Simulation summary

vanadium (V) (No. 227) | TM | density of states within about 0.2 eV of the Fermi level: 1.490 states/eV per atom
(112̄0)-oriented Ti₄InSiC₂ surface (No. 187), 4.6 Å thick film | SevenNet-0 (machine-learned potential) | surface energy: 1.95 J/m2
ZrTi₅C₆ (No. 12), P(C) (site 1 of 2), substituted fraction x = 1/18 | WC | density of states within about 0.4 eV of the Fermi level: 0.189 states/eV per atom
Sr2ScPt4Zn3 (P-4m2) | HISS | density of states within about 0.4 eV of the Fermi level: 0.329 states/eV per atom
Pt3Cu (R-3m), (10-10) surface, 5.5 Å film | DFT (PBEsol) | mean distance to the nearest neighbour: 2.566 Å | distance between the film's outermost nuclei: 4.640 Å | shortest distance between two atoms: 2.493 Å
CuAu-ordered copper indium sulfide (No. 115) | PBE0 | calculated widest gap near the Fermi level: 1.882 eV | calculated gap between filled and empty levels: 1.882 eV; vs experiment: CuInS2 (chalcopyrite): band gap 1.5 eV (direct, rounded value)
(100)-oriented La₂Pd₂Cu surface (No. 71), 4.5 Å thick film | DFT (PBEsol) (remark: doubtful) | density of states within about 0.2 eV of the Fermi level: 0.902 states/eV per atom
lithium orthotantalate (Li₃TaO₄) (No. 12) | HSE06 hybrid DFT | lattice constant a: 9.875 Å | lattice constant b: 3.044 Å | lattice constant c: 5.117 Å | density: 5.891 g/cm³ | mean distance to the nearest neighbour: 1.979 Å | β of the conventional cell: 103.1 °
MgYPd (No. 189), Ag(Mg), substituted fraction x = 1/9 | r2SCAN meta-GGA | lattice constant a: 7.450 Å | lattice constant c: 4.030 Å | mean distance from the doped site to its 12 nearest neighbours: 3.107 Å | change in volume per atom: -0.678 %
CsBF4 (Pnma), K substituting for Cs, 1 in 4 | HSE06 hybrid DFT (remark: doubtful: it includes the strain energy of another functional's geometry) | substitution energy: 0.24 eV
NbMo₂Al₈ (No. 12) | MVS | density of states within about 0.4 eV of the Fermi level: 0.349 states/eV per atom
Ti₃RuCoCu (No. 99), vanadium dopant on a Ti site (next to 4 Co, 4 Ru and 6 Ti), substituted fraction x = 1/12 | PET-OMat-S (machine-learned potential) | substitution energy: 0.85 eV